Relaxed structures from a DFT study of P on C's site at the Si core of the 30° Shockley partial in SiC (F-43m)

They can include metastable forms and reference structures, such as a clean host or a free molecule. Learned potentials proposed many of the starting structures, and made any amorphous part.

The defect in the perfect supercell (C287PSi288, charge +1), relaxed in r2SCAN:
576
Lattice="16.0065 -15.0911 0 16.0065 15.0911 0 0 0 12.3218" pbc="T T T"
C 16.011 -13.201 0.001
Si 17.79 -12.574 0.001
C 12.45 -10.685 0.001
C 17.785 -10.688 0
Si 14.23 -10.057 0.001
Si 19.563 -10.063 0.001
C 8.892 -8.172 0
C 14.227 -8.173 0
C 19.56 -8.176 0.001
Si 21.335 -7.552 0.002
Si 10.671 -7.544 0
Si 16.005 -7.545 0
C 10.67 -5.659 0
C 16.004 -5.659 0
C 21.336 -5.661 0.001
Si 7.115 -5.029 0
Si 12.448 -5.03 0
Si 17.78 -5.031 0
Si 23.109 -5.041 0.011
C 7.115 -3.144 0
C 12.448 -3.145 0
C 17.779 -3.144 0
C 23.071 -3.143 0.026
C 28.506 -3.144 0.027
Si 3.564 -2.514 0.001
Si 8.894 -2.516 0
Si 14.225 -2.517 0
Si 19.551 -2.513 0.001
C 3.561 -0.628 0
C 8.893 -0.63 0
C 14.227 -0.631 0
C 19.559 -0.628 0
C 24.882 -0.582 0.026
C 30.247 -0.624 0.002
Si 0.014 0.006 0.002
Si 5.339 -0.001 0
Si 10.671 -0.004 0
Si 16.003 -0.001 0
Si 21.332 0.007 0.003
Si 26.684 0.015 0.011
C 5.336 1.885 0
C 10.672 1.882 0
C 16.006 1.886 0
C 21.34 1.89 0
C 26.678 1.893 0.001
Si 7.115 2.509 0.001
Si 12.451 2.508 0
Si 17.783 2.516 0
Si 23.115 2.526 0.001
Si 28.46 2.525 0.002
C 7.113 4.396 0
C 12.452 4.395 0.001
C 17.784 4.402 0
C 23.119 4.408 0
Si 8.892 5.015 0.002
Si 14.23 5.025 0.001
Si 19.562 5.033 0
Si 24.898 5.036 0
C 8.892 6.904 0.002
C 14.23 6.914 0.001
C 19.564 6.918 0
Si 10.684 7.499 0.019
Si 16.01 7.544 0
Si 21.342 7.549 0
C 10.688 9.386 0.027
C 16.01 9.432 0.001
C 21.343 9.434 0
Si 12.467 10.049 0.002
Si 17.791 10.061 0.001
C 17.792 11.948 0.001
Si 14.276 12.58 0.019
Si 24.774 -2.427 0.208
Si 15.121 -12.573 1.541
C 15.117 -10.688 1.54
C 20.453 -10.69 1.54
Si 11.56 -10.056 1.541
Si 16.896 -10.06 1.541
C 11.559 -8.172 1.541
C 16.894 -8.175 1.541
C 22.23 -8.176 1.54
Si 8.003 -7.543 1.54
Si 13.338 -7.544 1.541
Si 18.67 -7.547 1.541
C 8.003 -5.658 1.54
C 13.337 -5.659 1.54
C 18.669 -5.66 1.541
C 24.008 -5.662 1.542
Si 9.782 -5.03 1.54
Si 15.114 -5.031 1.54
Si 20.442 -5.032 1.543
C 4.45 -3.143 1.541
C 9.782 -3.145 1.54
C 15.114 -3.145 1.54
C 20.428 -3.144 1.549
Si 6.228 -2.515 1.54
Si 11.559 -2.517 1.54
Si 16.889 -2.515 1.54
C 0.896 -0.628 1.542
C 6.227 -0.629 1.541
C 11.56 -0.631 1.54
C 16.892 -0.629 1.54
C 22.222 -0.622 1.546
C 27.569 -0.626 1.542
Si 2.675 0.002 1.541
Si 8.005 -0.003 1.541
Si 13.338 -0.004 1.54
Si 18.667 0.002 1.541
Si 29.354 0.006 1.543
C 2.67 1.887 1.541
C 8.004 1.884 1.541
C 13.339 1.883 1.54
C 18.672 1.888 1.54
C 24.002 1.909 1.549
C 29.347 1.889 1.54
Si 4.449 2.514 1.541
Si 9.783 2.508 1.541
Si 15.117 2.513 1.54
Si 20.448 2.52 1.541
Si 25.787 2.526 1.543
C 9.784 4.395 1.542
C 15.118 4.4 1.54
C 20.451 4.404 1.54
C 25.788 4.407 1.541
Si 6.224 5.026 1.541
Si 11.565 5.013 1.546
Si 16.896 5.03 1.54
Si 22.228 5.037 1.54
C 16.897 6.917 1.54
C 22.23 6.92 1.54
Si 8.001 7.536 1.542
Si 13.345 7.537 1.544
Si 18.676 7.547 1.54
C 13.344 9.429 1.543
C 18.676 9.433 1.54
Si 15.128 10.058 1.544
Si 20.456 10.062 1.54
Si 16.914 12.578 1.546
Si 25.783 -5.042 1.552
C 25.789 -3.144 1.588
Si 22.187 -2.51 1.565
Si 27.576 -2.506 1.552
Si 23.99 0.039 1.565
C 11.569 6.897 1.552
C 15.139 11.946 1.552
C 16.008 -13.204 3.081
Si 17.788 -12.575 3.081
C 12.449 -10.689 3.081
C 17.785 -10.689 3.081
Si 14.228 -10.059 3.081
Si 19.564 -10.062 3.081
C 8.892 -8.171 3.081
C 14.227 -8.175 3.081
C 19.563 -8.175 3.081
Si 10.67 -7.543 3.081
Si 16.004 -7.546 3.081
Si 21.339 -7.548 3.081
C 10.67 -5.659 3.08
C 16.003 -5.66 3.081
C 21.339 -5.659 3.081
Si 7.115 -5.029 3.08
Si 12.448 -5.031 3.08
Si 17.778 -5.031 3.081
Si 23.114 -5.031 3.084
C 7.116 -3.144 3.08
C 12.448 -3.145 3.08
C 17.774 -3.144 3.083
C 23.112 -3.141 3.085
C 28.462 -3.145 3.082
Si 3.565 -2.514 3.082
Si 8.894 -2.516 3.08
Si 14.224 -2.517 3.08
Si 19.544 -2.513 3.086
Si 24.891 -2.509 3.114
C 3.561 -0.628 3.081
C 8.894 -0.63 3.081
C 14.227 -0.631 3.08
C 19.555 -0.627 3.082
C 24.894 -0.622 3.085
C 30.238 -0.629 3.081
Si 0.006 0.002 3.081
Si 5.34 0 3.081
Si 10.672 -0.004 3.081
Si 16.002 0 3.08
Si 21.329 0.009 3.085
Si 26.676 0.007 3.084
C 5.338 1.886 3.081
C 10.673 1.883 3.081
C 16.006 1.886 3.08
C 21.337 1.893 3.082
C 26.676 1.889 3.081
Si 7.116 2.512 3.081
Si 12.452 2.507 3.082
Si 17.782 2.517 3.08
Si 23.112 2.532 3.086
Si 28.457 2.519 3.081
C 7.115 4.401 3.081
C 12.454 4.393 3.084
C 17.785 4.402 3.08
C 23.116 4.412 3.083
Si 8.893 5.024 3.081
Si 14.231 5.025 3.081
Si 19.562 5.034 3.08
Si 24.897 5.037 3.081
C 8.894 6.914 3.081
C 14.232 6.914 3.082
C 19.564 6.918 3.08
Si 10.674 7.536 3.084
Si 16.011 7.543 3.081
Si 21.342 7.55 3.08
C 10.674 9.428 3.082
C 16.011 9.43 3.082
C 21.343 9.434 3.08
Si 12.454 10.058 3.082
Si 17.791 10.061 3.081
C 17.795 11.947 3.084
Si 14.238 12.577 3.084
Si 15.119 -12.574 4.621
C 15.117 -10.69 4.621
C 20.454 -10.69 4.621
Si 11.559 -10.058 4.621
Si 16.896 -10.061 4.621
C 11.559 -8.174 4.621
C 16.895 -8.175 4.621
C 22.231 -8.175 4.621
Si 8.002 -7.542 4.621
Si 13.337 -7.545 4.621
Si 18.672 -7.546 4.621
C 8.003 -5.657 4.621
C 13.336 -5.66 4.621
C 18.671 -5.659 4.621
C 24.01 -5.659 4.621
Si 9.782 -5.03 4.621
Si 15.113 -5.031 4.621
Si 20.446 -5.03 4.621
Si 25.789 -5.036 4.621
C 4.452 -3.143 4.621
C 9.782 -3.144 4.621
C 15.111 -3.145 4.621
C 20.442 -3.143 4.621
C 25.792 -3.146 4.621
Si 6.23 -2.515 4.621
Si 11.559 -2.517 4.621
Si 16.884 -2.515 4.621
Si 22.216 -2.51 4.621
Si 27.572 -2.513 4.621
C 0.893 -0.629 4.621
C 6.228 -0.629 4.621
C 11.561 -0.631 4.621
C 16.89 -0.629 4.621
C 22.224 -0.624 4.621
C 27.567 -0.628 4.621
Si 2.673 0.001 4.621
Si 8.006 -0.002 4.621
Si 13.338 -0.004 4.621
Si 18.665 0.004 4.621
Si 23.999 0.013 4.621
Si 29.349 0.003 4.621
C 2.67 1.887 4.621
C 8.005 1.885 4.621
C 13.341 1.881 4.621
C 18.67 1.889 4.621
C 24.005 1.895 4.621
C 29.345 1.887 4.621
Si 4.448 2.515 4.621
Si 9.783 2.511 4.621
Si 15.117 2.512 4.621
Si 20.445 2.522 4.621
Si 25.785 2.522 4.621
C 9.784 4.399 4.621
C 15.119 4.399 4.621
C 20.45 4.406 4.621
C 25.787 4.405 4.621
Si 6.225 5.028 4.621
Si 11.563 5.022 4.621
Si 16.897 5.029 4.621
Si 22.227 5.041 4.621
C 11.564 6.912 4.621
C 16.898 6.916 4.621
C 22.23 6.923 4.621
Si 8.002 7.542 4.621
Si 13.343 7.542 4.621
Si 18.677 7.546 4.621
C 13.342 9.43 4.621
C 18.678 9.432 4.621
Si 15.123 10.059 4.621
Si 20.456 10.062 4.621
C 15.123 11.946 4.621
Si 16.904 12.577 4.621
Si 24.891 -2.509 6.128
C 16.008 -13.204 6.161
Si 17.788 -12.575 6.161
C 12.449 -10.689 6.161
C 17.785 -10.689 6.161
Si 14.228 -10.059 6.161
Si 19.564 -10.062 6.161
C 8.892 -8.171 6.161
C 14.227 -8.175 6.161
C 19.563 -8.175 6.161
Si 10.67 -7.543 6.161
Si 16.004 -7.546 6.161
Si 21.339 -7.548 6.16
C 10.67 -5.659 6.161
C 16.003 -5.66 6.161
C 21.339 -5.659 6.16
Si 7.115 -5.029 6.161
Si 12.448 -5.031 6.161
Si 17.778 -5.031 6.16
Si 23.114 -5.031 6.157
C 7.116 -3.144 6.161
C 12.448 -3.145 6.161
C 17.774 -3.144 6.159
C 23.112 -3.141 6.156
C 28.462 -3.145 6.159
Si 3.565 -2.514 6.159
Si 8.894 -2.516 6.161
Si 14.224 -2.517 6.161
Si 19.544 -2.513 6.155
C 3.561 -0.628 6.16
C 8.894 -0.63 6.161
C 14.227 -0.631 6.161
C 19.555 -0.627 6.159
C 24.894 -0.622 6.156
C 30.238 -0.629 6.16
Si 0.006 0.002 6.16
Si 5.34 0 6.16
Si 10.672 -0.004 6.161
Si 16.002 0 6.161
Si 21.329 0.009 6.156
Si 26.676 0.007 6.157
C 5.337 1.886 6.161
C 10.673 1.883 6.16
C 16.006 1.886 6.161
C 21.337 1.893 6.159
C 26.676 1.889 6.16
Si 7.116 2.513 6.161
Si 12.452 2.507 6.159
Si 17.782 2.517 6.161
Si 23.112 2.532 6.155
Si 28.457 2.519 6.16
C 7.115 4.401 6.161
C 12.454 4.393 6.157
C 17.785 4.402 6.161
C 23.116 4.412 6.159
Si 8.894 5.024 6.16
Si 14.231 5.025 6.16
Si 19.562 5.034 6.161
Si 24.897 5.037 6.16
C 8.894 6.914 6.16
C 14.232 6.914 6.159
C 19.564 6.918 6.161
Si 10.674 7.536 6.158
Si 16.011 7.543 6.16
Si 21.342 7.55 6.161
C 10.674 9.428 6.159
C 16.011 9.43 6.159
C 21.343 9.434 6.161
Si 12.454 10.058 6.159
Si 17.791 10.061 6.16
C 17.795 11.947 6.158
Si 14.238 12.577 6.158
Si 15.121 -12.573 7.701
C 15.117 -10.688 7.701
C 20.453 -10.69 7.701
Si 11.56 -10.056 7.7
Si 16.896 -10.06 7.701
C 11.559 -8.172 7.701
C 16.894 -8.175 7.701
C 22.23 -8.176 7.701
Si 8.003 -7.543 7.701
Si 13.338 -7.544 7.701
Si 18.67 -7.547 7.7
C 8.003 -5.658 7.701
C 13.337 -5.659 7.701
C 18.669 -5.66 7.7
C 24.008 -5.662 7.699
Si 9.782 -5.03 7.701
Si 15.114 -5.031 7.701
Si 20.442 -5.032 7.698
Si 25.783 -5.042 7.69
C 4.45 -3.143 7.701
C 9.782 -3.145 7.701
C 15.114 -3.145 7.702
C 20.428 -3.144 7.692
C 25.789 -3.144 7.654
Si 6.228 -2.515 7.701
Si 11.559 -2.517 7.701
Si 16.889 -2.515 7.701
Si 22.187 -2.51 7.676
Si 27.576 -2.506 7.69
C 0.896 -0.628 7.699
C 6.227 -0.629 7.701
C 11.56 -0.631 7.701
C 16.892 -0.629 7.702
C 22.222 -0.622 7.695
C 27.569 -0.626 7.699
Si 2.675 0.002 7.7
Si 8.005 -0.003 7.701
Si 13.338 -0.004 7.701
Si 18.667 0.002 7.701
Si 23.99 0.039 7.676
Si 29.354 0.005 7.699
C 2.67 1.887 7.701
C 8.004 1.884 7.701
C 13.339 1.883 7.701
C 18.672 1.888 7.702
C 24.002 1.909 7.693
C 29.347 1.888 7.701
Si 4.449 2.514 7.701
Si 9.783 2.508 7.7
Si 15.117 2.513 7.701
Si 20.448 2.52 7.701
Si 25.787 2.526 7.698
C 9.784 4.395 7.699
C 15.118 4.4 7.701
C 20.451 4.404 7.702
C 25.788 4.407 7.7
Si 6.224 5.026 7.701
Si 11.565 5.013 7.695
Si 16.896 5.03 7.701
Si 22.228 5.037 7.701
C 11.569 6.897 7.689
C 16.897 6.917 7.701
C 22.23 6.92 7.702
Si 8.001 7.536 7.699
Si 13.345 7.537 7.698
Si 18.676 7.547 7.701
C 13.344 9.428 7.698
C 18.676 9.433 7.701
Si 15.128 10.058 7.698
Si 20.456 10.062 7.701
C 15.139 11.946 7.689
Si 16.914 12.578 7.696
Si 24.775 -2.427 9.034
C 16.011 -13.201 9.241
Si 17.79 -12.574 9.241
C 12.45 -10.685 9.241
C 17.785 -10.688 9.241
Si 14.23 -10.057 9.241
Si 19.563 -10.063 9.241
C 8.892 -8.172 9.242
C 14.227 -8.173 9.241
C 19.56 -8.175 9.241
Si 21.335 -7.552 9.24
Si 10.67 -7.543 9.241
Si 16.005 -7.545 9.241
C 10.67 -5.659 9.241
C 16.004 -5.659 9.241
C 21.336 -5.661 9.241
Si 7.115 -5.029 9.241
Si 12.448 -5.03 9.241
Si 17.78 -5.031 9.241
Si 23.109 -5.041 9.23
C 7.115 -3.144 9.241
C 12.448 -3.145 9.242
C 17.779 -3.144 9.242
C 23.071 -3.143 9.216
C 28.506 -3.144 9.214
Si 3.564 -2.514 9.241
Si 8.894 -2.516 9.241
Si 14.225 -2.517 9.242
Si 19.551 -2.513 9.24
C 3.56 -0.628 9.241
C 8.893 -0.63 9.241
C 14.227 -0.631 9.242
C 19.559 -0.628 9.241
C 24.882 -0.582 9.215
C 30.247 -0.624 9.239
Si 0.014 0.006 9.239
Si 5.339 -0.001 9.241
Si 10.671 -0.004 9.241
Si 16.003 -0.001 9.242
Si 21.332 0.007 9.239
Si 26.684 0.015 9.23
C 5.336 1.885 9.241
C 10.672 1.882 9.241
C 16.006 1.886 9.242
C 21.34 1.89 9.241
C 26.678 1.893 9.241
Si 7.115 2.509 9.241
Si 12.451 2.508 9.241
Si 17.783 2.516 9.242
Si 23.115 2.527 9.24
Si 28.46 2.525 9.24
C 7.113 4.396 9.241
C 12.452 4.395 9.24
C 17.784 4.402 9.242
C 23.119 4.408 9.242
Si 8.892 5.015 9.239
Si 14.23 5.025 9.241
Si 19.562 5.033 9.242
Si 24.898 5.036 9.241
C 8.892 6.904 9.239
C 14.23 6.914 9.241
C 19.563 6.918 9.242
Si 10.684 7.499 9.222
Si 16.01 7.544 9.241
Si 21.342 7.549 9.242
C 10.688 9.385 9.214
C 16.01 9.432 9.241
C 21.343 9.434 9.242
Si 12.467 10.049 9.239
Si 17.791 10.061 9.241
C 17.792 11.948 9.24
Si 14.276 12.58 9.222
Si 15.129 -12.563 10.782
C 15.121 -10.682 10.782
C 20.449 -10.696 10.782
Si 11.56 -10.056 10.782
Si 16.898 -10.057 10.782
C 11.56 -8.173 10.782
C 16.896 -8.172 10.782
C 22.216 -8.193 10.782
Si 8.003 -7.543 10.782
Si 13.338 -7.544 10.782
Si 18.672 -7.546 10.782
C 8.003 -5.658 10.782
C 13.337 -5.659 10.782
C 18.672 -5.659 10.782
C 23.978 -5.705 10.782
Si 25.788 -5.292 10.781
Si 9.782 -5.03 10.782
Si 15.114 -5.031 10.782
Si 20.446 -5.032 10.782
C 4.45 -3.143 10.782
C 9.782 -3.145 10.782
C 15.114 -3.145 10.782
C 20.445 -3.144 10.782
P 25.79 -3.145 10.782
Si 6.228 -2.515 10.782
Si 11.559 -2.517 10.782
Si 16.889 -2.515 10.782
Si 22.211 -2.505 10.782
Si 27.814 -2.428 10.782
C 0.896 -0.627 10.782
C 6.227 -0.63 10.782
C 11.56 -0.631 10.782
C 16.893 -0.629 10.782
C 22.226 -0.625 10.782
C 27.599 -0.583 10.782
Si 2.675 0.001 10.782
Si 8.005 -0.003 10.782
Si 13.338 -0.003 10.782
Si 18.669 0.002 10.782
Si 23.993 0.016 10.782
Si 29.381 0.037 10.782
C 2.669 1.886 10.782
C 8.004 1.883 10.782
C 13.339 1.883 10.782
C 18.673 1.887 10.782
C 24.007 1.894 10.782
C 29.357 1.907 10.782
Si 4.447 2.511 10.782
Si 9.783 2.507 10.782
Si 15.117 2.513 10.782
Si 20.449 2.519 10.782
Si 25.787 2.523 10.782
C 9.783 4.394 10.782
C 15.117 4.4 10.782
C 20.452 4.404 10.782
C 25.788 4.405 10.782
Si 6.218 5.015 10.782
Si 11.563 5.015 10.782
Si 16.896 5.03 10.782
Si 22.229 5.036 10.782
C 11.564 6.903 10.782
C 16.896 6.917 10.782
C 22.23 6.92 10.782
Si 7.98 7.5 10.782
Si 13.344 7.536 10.782
Si 18.676 7.547 10.782
C 13.344 9.429 10.782
C 18.676 9.433 10.782
Si 15.128 10.06 10.782
Si 20.455 10.062 10.782
C 15.131 11.949 10.782
Si 16.912 12.578 10.782
